First-principles data

diamond cubic Si (Fd-3m), Sb on Si's site, charge +1 | PBEsol | Sb–Si distance to the 4 nearest Si neighbors 2.56 Å | force constant k of the Sb–Si stretch (4 nearest Si atoms) 7.2 eV/Å²